Crystal, Symmetry, Functional, Result
CrPtCoO₆, C2/c, r²SCAN+U, "electrons per atom (filled shells, O 2p) 4.8; band centre from the Fermi level (filled shells, O 2p) -3.82 eV"
Mg₁₂Sc, I4/mmm, r2SCAN meta-GGA, "electrons per atom (filled shells, Sc 3d) 2.1; band centre from the Fermi level (filled shells, Sc 3d) -0.84 eV"
TlCr2SnO8, C2/m, r²SCAN+U, "electrons per atom (filled shells, Tl 6s) 1.9; band centre from the Fermi level (filled shells, Tl 6s) -4.00 eV; electrons per atom (filled shells, Tl 6p) 0.4; band centre from the Fermi level (filled shells, Tl 6p) -4.86 eV; electrons per atom (filled shells, Cr 3d) 3.9; band centre from the Fermi level (filled shells, Cr 3d) -5.65 eV"
La2Rh4Sn3Sb, P-4m2, r2SCAN meta-GGA, "electrons per atom (filled shells, Sb 5p) 3.2; band centre from the Fermi level (filled shells, Sb 5p) -3.81 eV"
WFe₂O₆, Pnnm, r²SCAN+U, "electrons per atom (filled shells, Fe 3d) 5.6; band centre from the valence band top (filled shells, Fe 3d) -5.65 eV; electrons per atom (filled shells, W 5d) 2.9; band centre from the valence band top (filled shells, W 5d) -4.60 eV; electrons per atom (filled shells, O 2p) 5.0; band centre from the valence band top (filled shells, O 2p) -2.76 eV"
GaCrRuO6, P42nm, r²SCAN+U, "electrons per atom (filled shells, Ga 4s) 0.5; band centre from the valence band top (filled shells, Ga 4s) -6.56 eV; electrons per atom (filled shells, Ga 4p) 0.7; band centre from the valence band top (filled shells, Ga 4p) -4.84 eV; electrons per atom (filled shells, Cr 3d) 3.9; band centre from the valence band top (filled shells, Cr 3d) -3.12 eV"
GaPtTm, Pnma, r2SCAN meta-GGA, "electrons per atom (filled shells, Tm 5d) 2.0; band centre from the Fermi level (filled shells, Tm 5d) -3.01 eV; electrons per atom (filled shells, Pt 5d) 8.9; band centre from the Fermi level (filled shells, Pt 5d) -3.81 eV; electrons per atom (filled shells, Ga 4s) 1.2; band centre from the Fermi level (filled shells, Ga 4s) -6.96 eV"
Y2IrAl3, P63/mmc, r2SCAN meta-GGA, "electrons per atom (filled shells, Y 4d) 2.1; band centre from the Fermi level (filled shells, Y 4d) -2.39 eV; electrons per atom (filled shells, Ir 5d) 8.0; band centre from the Fermi level (filled shells, Ir 5d) -3.09 eV; electrons per atom (filled shells, Al 3p) 2.3; band centre from the Fermi level (filled shells, Al 3p) -3.25 eV"